low-density a-InGaZnO4 model with ρ = 5.24 g·cm⁻³, O atom (bonded to 1 In and 2 Ga; 2.88 Å from the defect) at interstitial H (charge -1; as a hydroxyl; nearest metals Ga at 2.4 Å, Zn at 2.8 Å, In at 2.9 Å, Ga at 3.0 Å and Ga at 3.2 Å) / r²SCAN (remark: such values missed their lab check; a learned potential made the glass; it may ionize in a larger cell; metals trap two of the electrons, and in HSE06 such forms are almost never as stable as charge +1; includes a lasting rearrangement of the glass) / C_Q (e²qQ/h) of ¹⁷O: 4.30 MHz / quadrupolar asymmetry parameter ηQ: 0.66